[r²SCAN+D3(BJ)] LiAgCl2 (space group I-42d), point defect Li_{Ag}^{0}, vs. pure elements, 32 atoms/cell: formation energy E_f = -3.00 eV
[SevenNet-0 (machine-learned potential)] Sr4Ni4Sn7Si (space group Cm): cell volume per atom = 24.1 Å³ per atom
[r²SCAN] Ta2V3Sn (space group P6_3/mmc): E_f = -0.08 eV atom⁻¹
[PBEsol] SrPb5Te6 (space group P-31m): shear sound speed (polycrystalline) = 1.605 km s⁻¹, Debye temperature (elastic) = 164.2 K
[LDA] Ca2SiGeO6 (space group Fm-3m) (remark: doubtful: the cell and its end members may not have kept one structure): CaSiO3–CaGeO3 mixing energy (Pm-3m endmembers as reference) = 1.517 meV/atom
[rVV10] InGaSe2 (space group Pmma) (remark: without LO-TO splitting): maximum zone-center phonon frequency (no LO-TO splitting) = 265 1/cm
[PBEsol+D3(BJ)] Na3InCl6 (space group R-3), point defect Na_{i}^{0}, 30-atom host supercell: total spin moment m_s of the cell = 0.999 μ_B, highest spin moment of any atom = 0.273 μ_B
[PBEsol] Zr4PtIn2Ga (space group I4/mmm): isotropic aggregate V_P = 4.505 km s⁻¹, shear sound speed (polycrystalline) = 2.374 km s⁻¹, Debye temperature (elastic) = 293.2 K
[LDA] AgCu6 (space group I4/mmm), point defect In_{Ag}, sublattice concentration 1/5: density of electronic states g(E) within roughly 0.4 eV on either side of the Fermi level = 0.287 states/eV per atom
[PBEsol] Mg14GaSn (space group P4/mmm), point defect Ga_{Mg}^{0} (site 4 of 5), 32-atom host supercell: density of electronic states g(E) within roughly 0.4 eV on either side of the Fermi level = 0.423 states/eV per atom
[r²SCAN] NiIn6 (space group P4/mmm), point defect Pb_{In} (site 3 of 3), sublattice concentration 1/24 (remark: doubtful: the cells may differ in a second way, such as a distortion that only some of them made, so their differences needn't come from the stated change): unit-cell parameter a = 4.441 Å, unit-cell edge length c = 8.404 Å, relative variation of the volume per atom = 1.440 %
[HSE12] Mg2Pd4Sn3 (space group C2/m), (001) surface, 9.1 Å film: theoretical E_gap = 0.00 eV
[DD-RSH-CAM] LiH2AsOF6 (space group Imma), neutral H vacancy, 44-atom cell (remark: doubtful): theoretical maximum bandgap in the neighbourhood of the Fermi energy = 10.44 eV
[r²SCAN] PdTe (space group R-3m): density of electronic states g(E) within roughly 0.4 eV on either side of the Fermi level = 0.491 states/eV per atom
[PBEsol] Ta4AuC2As (space group P-6m2): C33 = 383.4 GPa, C44 = 131.6 GPa, Poisson's ratio ν_H in the Hill approximation = 0.289, isotropic aggregate V_P = 5.119 km s⁻¹, shear sound speed (polycrystalline) = 2.789 km s⁻¹, Debye temperature (elastic) = 382.2 K
[vdW-DF3-opt2] Y4AgZn(101) (space group P4/mmm), film thickness 10.2 Å: work function Φ = 3.17 eV
[r²SCAN] Co8Ge3Si5 (space group R3), point defect B_{i}^{0}, vs. pure elements, 64 atoms/cell: formation energy E_f = 2.60 eV
[HSE06] α-As2Te3 (space group C2/m), Au substituting for Te (site 3 of 3), 1 in 18 (remark: doubtful: it includes the strain energy of another functional's geometry): substitution energy = 1.27 eV
[r²SCAN] Na3VO3S (space group R3c), point defect Cl_{S}, sublattice concentration 1/4: substitution energy = 0.39 eV
[HSE06] Sr2ZnPAs (space group P21/m), (100) surface, 21.1 Å film: electron affinity χ = 2.26 eV
[MACE-MPA-0+D3(BJ) (machine-learned potential)] LiNbIrAl (space group F-43m): E_f = -0.63 eV atom⁻¹
[rVV10] AuTeH (space group P-1), point defect I_{Te}, sublattice concentration 1/12: average of the 3 shortest interatomic distances from the doping site = 2.821 Å, relative variation of the volume per atom = 0.827 %
[PBEsol] CrB-type YGe(110) (space group Cmcm), film thickness 11.8 Å: theoretical E_gap = 0.00 eV [experiment: bulk YGe (Cmcm): band gap = 0 eV (metallic, no gap)]
[PBEsol] SrNiIn4 (space group Cmcm), (110) surface, 8.6 Å film: density of electronic states g(E) within roughly 0.2 eV on either side of the Fermi level = 0.645 states/eV per atom
[HSEsol] AgCrO3F (space group C2/m): theoretical E_gap = 3.23 eV
[AM05] h-WO3 (space group P6_3/mcm), point defect P_{O} (next to 1 W), sublattice concentration 1/18 (remark: doubtful: the moment doesn't fit the electron count, so bands are partly filled on this k-mesh): total spin moment m_s of the cell = 0.797 μ_B, highest spin moment of any atom = 0.547 μ_B
[HSE06] Sc4AuGa3(110) (space group P4/mmm), film thickness 11.8 Å: density of electronic states g(E) within roughly 0.2 eV on either side of the Fermi level = 0.500 states/eV per atom
[r²SCAN] Ba3NiO4 (space group R-3c), point defect Cl_{O} (next to 6 Ba), sublattice concentration 1/16 (remark: doubtful: the run may have ended in a false, metastable or unconverged electronic or spin state): theoretical maximum bandgap in the neighbourhood of the Fermi energy = 1.119 eV, theoretical energy separation between the highest filled and lowest empty states = 0.000 eV
[PBEsol] IrCu3(100) (space group P4/nmm), film thickness 8.0 Å: surface energy per unit area = 2.23 J m-2
[r²SCAN] Co8Si (space group I4/mmm), Fe substituting for Co (next to 11 Co and 1 Si), 1 in 24: unit-cell parameter a = 7.470 Å, unit-cell edge length c = 3.512 Å, average of the 12 shortest interatomic distances from the doping site = 2.494 Å, relative variation of the volume per atom = 0.166 %
[PBEsol] SrSnF6 (space group Fm-3m), point defect Pb_{Sn}, sublattice concentration 1/4: theoretical maximum bandgap in the neighbourhood of the Fermi energy = 3.883 eV, theoretical energy separation between the highest filled and lowest empty states = 3.883 eV
[r²SCAN] Cs2PtH4 (space group P4_2/mnm), point defect Fe_{Pt}, sublattice concentration 1/4: total spin moment m_s of the cell = 2 μ_B, highest spin moment of any atom = 2.137 μ_B